Q: What does GGA-PBEsol give for interstitial N at the Σ5 (310)[001] symmetric tilt grain boundary in bcc Mo (one N atom per 0.31 nm² of boundary, pulled along its normal at 0 K with the lateral lattice held, 52-site bicrystal 5.2 Å across at its narrowest with boundaries 13 Å apart) (remark: not checked against measurements; a rearranged structure's, as it gave way in part first, so it may depend much on the loading steps; usually a few % past an instability)?
A: The ideal tensile strength (the highest normal stress) is 29.4 GPa.

Task: estimate the RPBE result for cubic BAs (boron arsenide) (space group F-43m) (in tension along [221], other stresses relaxed) (remark: the same calculation in r2SCAN missed its lab check).
Answer: ideal tensile strength (first peak of the true stress) 25.6 GPa

Q: What does r²SCAN give for hexagonal BN (boron nitride) (space group P63mc) (wurtzite structure, in tension along [10-10], other stresses relaxed) (remark: this method missed its lab check)?
A: The ideal tensile strength (first peak of the true stress) is 66.2 GPa and the ratio of the ideal strength to the Young's modulus is 0.070.

Task: estimate the HSE06 on r2SCAN geometries result for cubic ZnSe (zinc(II) selenide) (space group F-43m) (in tension along [111], other stresses relaxed) (remark: the same calculation in r2SCAN missed its lab check).
Answer: ideal tensile strength (estimated at r2SCAN's peak strain) 9.60 GPa